DFT-PBEsol run on Hf3S4Se2, 2D slab, under an in-plane biaxial strain of +1.5% finished: CBM depth below vacuum = 4.99 eV
PBE+D3 run on AuIn in Cmmm (remark: doubtful) finished: ⟨v_F⟩ = 9.989 10⁵ m/s
HSE06@PBE run on Ga3AlAs4 in Cm, +1.5% uniaxial strain parallel to [001] finished: calculated lowest direct band-gap energy E_dir = 1.392 eV; vs lab value: Ga0.75Al0.25As (alloy, F-43m): band gap 1.81 eV (film, 300 K, direct, reflectivity)
PBE+D3 run on GaLuO3 in Cm (remark: doubtful: the cells may differ in a second way, such as a distortion that only some of them made, so their differences needn't come from the stated change) finished: electron effective mass = 0.33 mₑ
DFT (r2SCAN) run on TaGeSi in I4mm finished: ΔE_f = -0.24 eV atom⁻¹
DFT-PBE run on KCrSSe in R3m finished: mass per unit volume = 3.775 g/cm^3, average nearest-neighbor distance = 2.662 Å, unit cell dimension a = 3.760 Å, lattice constant c = 21.79 Å, average nearest-neighbor distance at the 6-coordinate K site = 3.198 Å
DFT (r2SCAN) run on CaO, 9 GPa finished: melting point = 3900 K; vs lab value: CaO (Fm-3m) at ambient pressure: melting point 3172 K
MS2 run on ScSbSe2Te in R3m (remark: doubtful: it includes the strain energy of another functional's geometry) finished: ΔE_f = -0.88 eV atom⁻¹